{"formula": "IrPdSi₂", "sg": "No. 31", "case": "+1.5% biaxial strain in the (001) plane", "xc": "r2SCAN meta-GGA", "distance from Ir to its farthest first-shell neighbor [Å]": 2.975, "strain perpendicular to the (001) plane [%]": -1.255}
{"formula": "2H-SiGe", "xc": "WC", "remark": "doubtful", "m_e* [m_e]": 0.27}
{"formula": "HfVO₄", "sg": "No. 4", "xc": "DFT (PBE)", "net spin moment [μB per atom]": 0.17}
{"formula": "WMo₃Te₈", "sg": "No. 44", "case": "+1% uniaxial strain along [100]", "xc": "rev-vdW-DF2", "distance from W to its farthest first-shell neighbor [Å]": 2.741, "strain averaged over the two transverse directions [%]": -0.215}
{"formula": "OsIrS₄", "sg": "No. 10", "xc": "rVV10", "a [Å]": 5.023, "lattice parameter b [Å]": 3.532, "unit cell dimension c [Å]": 6.199, "density [g/cm^3]": 7.711, "average nearest-neighbour interatomic distance [Å]": 2.400, "β (conventional cell) [°]": 90.13}
{"formula": "TiPtPd₂Si₄", "sg": "No. 6", "xc": "DFT (PBEsol)", "density of states N(E) averaged over approximately E_F ± 0.2 eV [states/eV per atom]": 0.546}
{"formula": "CoAl₂CrO₆", "sg": "No. 146", "xc": "PBE+U", "net spin moment [μB per atom]": 0.30}
{"formula": "La₄PbSb₂", "sg": "No. 122", "case": "+2.4% biaxial strain in the (001) plane, other dimensions held", "xc": "SevenNet-0 (machine-learned potential)", "energy relative to the unstrained structure [meV atom⁻¹]": 12.42, "⟨σ_∥⟩ (tension positive) [GPa]": 2.359}
{"formula": "Sn₃Si", "sg": "No. 156", "case": "-2.25% uniaxial strain along [0001]", "xc": "rev-vdW-DF2", "density of states N(E) averaged over approximately E_F ± 0.2 eV [states/eV per atom]": 0.091}
{"formula": "TiNbN₂", "sg": "No. 187", "xc": "RPBE", "density of states N(E) averaged over approximately E_F ± 0.2 eV [states/eV per atom]": 0.462, "Fermi-surface average of v_F [10⁵ m/s]": 3.672}
{"formula": "Al3InN4", "sg": "I4/mmm", "case": "+2.4% uniaxial strain along [001]", "xc": "DFT (PBEsol)", "average volume per atom [A^3/atom]": 9.6}
{"formula": "cubic caesium tin bromide", "sg": "No. 221", "xc": "PET-MAD-S 1.6+D3(BJ) (machine-learned potential)", "isotropic shear modulus μ (Hill approximation) [GPa]": 9.91, "Young's modulus E in the Hill approximation [GPa]": 25.98, "c11 [GPa]": 51.58, "c12 [GPa]": 8.56, "c44 [GPa]": 5.55, "ν_H": 0.311}
{"formula": "Sn₂GeSeTe₂", "sg": "No. 156", "xc": "PBE0@PBE", "computed energy band gap [eV]": 1.05}
{"formula": "Sr2ZrRuO6", "sg": "P4/mbm", "case": "+1% uniaxial strain along [110]", "xc": "optB88-vdW", "average volume per atom [A^3/atom]": 13.2}
{"formula": "CsBaBr₃", "sg": "No. 62", "xc": "MACE-MPA-0 (machine-learned potential)", "lowest zone-center optical phonon frequency (negative if imaginary) [cm⁻¹]": 15.82}
{"formula": "Ga₂BAs₃", "sg": "No. 44", "case": "-3% biaxial strain in the (010) plane", "xc": "DFT (PBE)", "computed lowest direct band-gap energy E_dir [eV]": 0.628}
{"formula": "InTiAs₂", "sg": "No. 156", "xc": "MS2", "net spin moment [μB per atom]": 0.25}
{"formula": "titanium disulphide", "sg": "No. 164", "case": "-3% biaxial strain in the (0001) plane", "experiment": "unstrained TiS2 (hexagonal, P-3m1): a = 3.408, c = 5.7 Å, density 3.22 g/cm³", "xc": "PBE+D3(BJ)", "a [Å]": 3.260, "unit cell dimension c [Å]": 5.568, "density [g/cm^3]": 3.628, "average nearest-neighbour interatomic distance [Å]": 2.390, "shortest Ti–neighbor distance in the first coordination shell [Å]": 2.390, "distance from Ti to its farthest first-shell neighbor [Å]": 2.390}
{"formula": "HfSnO4", "sg": "Cmmm", "case": "+3% biaxial strain in the (001) plane", "xc": "DFT (PBE)", "distance from O to its farthest first-shell neighbor [Å]": 2.169, "strain perpendicular to the (001) plane [%]": -1.643}
{"formula": "Rb₅PBr₂", "sg": "No. 123", "xc": "DFT (PBEsol)", "computed lowest direct band-gap energy E_dir [eV]": 0.755}
{"formula": "MgAl₃", "sg": "No. 65", "xc": "DFT (PBEsol)", "elastic Debye temperature θ_D [K]": 476.2}
{"formula": "orthorhombic molybdenum hemicarbide", "case": "-0.5% biaxial strain in the (001) plane", "xc": "DFT-LDA", "average volume per atom [A^3/atom]": 11.9}
{"formula": "In₄GaAs₅", "sg": "No. 160", "case": "at 4 GPa", "xc": "PET-MAD-S 1.6 (machine-learned potential)", "average volume per atom [A^3/atom]": 25.7}
{"formula": "zirconium(IV) oxide", "sg": "No. 137", "case": "+1.5% uniaxial strain along [001]", "experiment": "ZrO2 (tetragonal, P42/nmc): smallest direct gap 5.87 eV (film, nanostructure, 5 nm layers in Al2O3 nanolaminate, Al2O3 absorption subtracted, optical transmission and reflection)", "xc": "GW (G₀W₀@PBE)", "computed lowest direct band-gap energy E_dir [eV]": 5.713}